First-principles data

With r2SCAN+rVV10//rev-vdW-DF2, we obtain for BCl₃/Ni(111) (remark: the same calculation in rev-vdW-DF2 missed its lab check) an adsorption energy E_ads (negative = bound) of -1.55 eV and a formation energy taking HCl(g), BH₃(g) and H₂(g) as reference states of -3.96 eV.
Calculations on electron-impact ion-pair formation from gas-phase Al(NH₂) giving Al⁺ + NH₂⁻ with PBE0-D3(BJ)//ωB97X-D3(BJ) (remark: not checked against measurements) yield a thermochemical threshold at 0 K of 9.75 eV.
Calculations on the reaction Al(CH3CH(CH2)CH3)Br* → AlBr* + CH3CH(CH2)CH3* on Al-terminated Al3Ta(110) with rev-vdW-DF2 (remark: this method puts whole depositions too far uphill; the surface itself rearranges) yield a ΔE_r (each adsorbed species calculated separately) of 0.63 eV.
With DFT-PBEsol, we obtain for a foreign Si atom on the (111) crystal face of Cu (copper) (Fm-3m, No. 225) (unreconstructed stepped (332) surface, 11.7 Å wide terraces, close-packed B steps with triangular microfacets, one first-layer Cu at the step bottom replaced by Si every 7.6 Å along the step) a vertical distance above the unrelaxed step edge of -2.04 Å, a lateral distance from the unrelaxed step edge (positive towards the lower terrace) of 0.84 Å and a minimum Si-Cu distance of 2.44 Å.
With r2SCAN+rVV10, we obtain for the reaction H(surface) + 1/2 Cl2(g) → Cl(surface) + 1/2 H2(g) on Si(100)-(2×1), with one H on each dimer atom, after replacing 6.8 H per nm² by Cl (1.18 nm² cell) (remark: this method missed its lab check on metals) a mean energy change of the reaction on going from zero to this coverage of -1.77 eV.
Calculations on the aqueous half-reaction [Mn(NH3)6]³⁺ + e⁻ ⇌ [Mn(NH3)6]²⁺ with PBE0-D3(BJ)/SMD//B3LYP-D4 with 12 explicit outer waters (remark: the method's mean absolute error on like measurements is 0.19 V) yield a standard reduction potential vs. SHE of 0.88 V.
With PBEsol on r2SCAN+rVV10 geometries, we obtain for an orthorhombic (Pca2_1) Hf₀.₅Zr₀.₅O₂(001) ferroelectric capacitor with B-terminated ZrB₂(0001) electrodes at zero bias (8-cation-layer film, cation-ordered, ZrB₂ electrodes (AlB₂ structure) strained to the film's lattice, monodomain, sharp interfaces, polarization referenced to the cubic fluorite phase) (remark: not checked against measurements) an E_z in the film (+z along the out-of-plane polarization) of 2.0 MV/cm.
With a collision-limit estimate on ωB97M(2)//PBE0-D3(BJ), we obtain for the gas-phase reaction GeFCl3 → GeFCl2 + Cl (remark: not checked against measurements) a log10 of the upper-bound first-order rate constant (s⁻¹) in the high-pressure limit at 200 °C of -24.4, a log10 of the upper-bound first-order rate constant (s⁻¹) in the high-pressure limit at 300 °C of -17.1 and a log10 of the upper-bound first-order rate constant (s⁻¹) in the high-pressure limit at 400 °C of -12.0.
With r2SCAN+rVV10, we obtain for the etch step (*GeH)(*Si)2SiF + HF(g) + H2O(g) → (*Si)2SiF2 + *GeH2 + H2O(g) (HF breaking the Si-Ge dimer bond, with H2O as the proton's relay) on H-terminated Si₀.₅Ge₀.₅(100)-(2×1) with one H per dimer atom (reacting Si initially bonded to F (1.62 Å), Si (2.35 Å), Si (2.36 Å) and Ge (2.46 Å), breaking the 2.46 Å bond, cell area 1.22 nm²) (remark: one random arrangement of the alloy) a zero-point energy correction to the barrier relative to the adsorbed reactant of -0.04 eV, a change in zero-point energy from the separated reactants to the transition state of 0.12 eV, a zero-point energy correction to the co-adsorption energy of the two reactant molecules of 0.16 eV and a ΔE_ZPE (separated reactants → separated products) of 0.03 eV.
With r2SCAN+rVV10, we obtain for SiH2(NHtBu)2 adsorbed on bare Ru(0001) (molecular adsorption, coverage 0.63 nm⁻²) (remark: at best metastable, as a reacted form is lower in r2SCAN+rVV10) a shortest H_ads–Ru_surf bond distance of 2.03 Å, a largest change in d(C–H) from the free to the adsorbed molecule of 0.028 Å and a largest change in d(Si–N) from the free to the adsorbed molecule of 0.014 Å.
Calculations on the polar Pca2₁ phase of HfO₂ with 12.5 cat.% Al and compensating vacancies on 3.12% of O sites (zero external stress, random alloy modelled by one Hf₂₈Al₄O₆₂ SQS) with DFT-r2SCAN (remark: not checked against measurements; a more distorted form of the stress-free polar phase is lower) yield an a-axis lattice constant of 5.278 Å, a unit-cell parameter b of 4.982 Å and a cell length c of 5.046 Å.
With optB88-vdW//rev-vdW-DF2, we obtain for the reaction Rh(acac)(cod)* → Rh(cyclo[CH2CH2CHCHCH2CHCHCH])(acac)* + H* on Rh(111) precovered with 1.3 acac per nm² (1.57 nm² cell, acac: acetylacetonate, cod: 1,5-cyclooctadiene) (remark: the same calculation in rev-vdW-DF2 missed its lab check on clean surfaces' barriers; any barrier to entering the layer is left out) an E_a,app (from the gas-phase reactant) of -1.57 eV.